Calculated properties

* Pt3In4 (Cmmm, No. 65): PBEsol formation energy -0.42 eV/atom
* CuCd2GaSe4 (I-4, No. 82), on the lattice of CuCd2GaS4: SCAN calculated smallest direct gap 0.896 eV
* AuInSb (P4/nmm, No. 129): MACE-MPA-0 (machine-learned potential) formation energy -0.11 eV/atom
* La4S2TeSeH4 (C2/m, No. 12): SevenNet-0 (machine-learned potential) volume 19.6 Å³/atom
* Sr3Al2O6 (tristrontium aluminate) (I4/mmm, No. 139), +0.8% biaxial strain in the (001) plane: r²SCAN lowest optical phonon at the zone centre (negative if imaginary) 94.09 cm⁻¹, mean lattice thermal conductivity at 300 K 7.973 W/(m K), lattice thermal conductivity across the c axis at 300 K 8.916 W/(m K), lattice thermal conductivity along the c axis at 300 K 6.088 W/(m K), mean lattice thermal conductivity at 300 K with a single isotope of each element 7.996 W/(m K)
* Zn5S2SeTe2 (R3m): PBEsol formation energy -0.57 eV/atom
* chalcopyrite CuBS2, -1% uniaxial strain along [110]: r²SCAN lowest optical phonon at the zone centre (negative if imaginary) 104.4 cm⁻¹, mean electronic relative permittivity 7.811, long-wavelength refractive index (mean over directions) 2.795
* TeOS (P21/m, No. 11): MACE-MPA-0+D3(BJ) (machine-learned potential) (remark: doubtful: it relaxed to a cell whose proportions differ from the given one's by over 8%) highest zone-centre vibration of the computed cell 532.8 cm⁻¹
* Nb2Ru3Sn2 (R3m, No. 160): B3LYP+SOC volume 17.9 Å³/atom
* CsZnBiF6 (P312, No. 149), -1.5% biaxial strain in the (10-10) plane: HSE06 calculated smallest direct gap 6.180 eV
* Ta7Mo (Cmmm, No. 65), -0.8% biaxial strain in the (010) plane: r²SCAN lowest optical phonon at the zone centre (negative if imaginary) 96.00 cm⁻¹
* Sr2TaNO3 (Cmcm): r²SCAN (remark: doubtful) hole mass (harmonic mean over directions) 0.497 m_e
* Cd3S2Se (P63mc, No. 186): r²SCAN density 5.013 g/cm³, mean distance to the nearest neighbour 2.564 Å, lattice constant a 4.221 Å, lattice constant c 20.62 Å, mean distance from the Cd site to its 4 nearest neighbours 2.584 Å
* AlB3NAs3 (Pm): PET-OMat-S (machine-learned potential) lowest optical phonon at the zone centre (negative if imaginary) -144.9 cm⁻¹
* TiO (titanium(II) oxide) (P-62m, No. 189): r²SCAN density of states within about 0.4 eV of the Fermi level 0.192 states/eV per atom
* α-iron disilicide, -2.4% biaxial strain in the (001) plane, other dimensions held: HSE06 calculated band gap 0.00 eV; vs measured: unstrained FeSi2 (β, Cmce): band gap 0.85 eV (direct, approximate)
* wolframite InTaO4 (P2/c): N12 (remark: doubtful: it includes the strain energy of another functional's geometry) formation energy -2.34 eV/atom
* PdCo8 (I4/mmm), +3% biaxial strain in the (001) plane, other dimensions held: PBEsol lowest optical phonon at the zone centre (negative if imaginary) 125.3 cm⁻¹
* Mn8B3C (P422, No. 89): LDA density of states within about 0.4 eV of the Fermi level 1.065 states/eV per atom
* MgHg2Zn3Te6 (P3m1, No. 156), -2.4% uniaxial strain along [0001]: vdW-DF3-opt1 volume 31.0 Å³/atom
* Al2SeS (R3m, No. 160): LDA calculated band gap 0.00 eV
* Mg2Y2Cu2As3P (Cm, No. 8): HISS volume 20.2 Å³/atom
* HfNI (hafnium nitride iodide) (P4/nmm, No. 129), on the lattice of ThNI: rVV10 lowest optical phonon at the zone centre (negative if imaginary) -66.30 cm⁻¹
* AuPd2 (Immm, No. 71): TM volume 15.5 Å³/atom